monoclinic iron rhenium oxide FeRe₂O₈ [#12]
functional: r2SCAN+U
volume: 19 Å³ per atom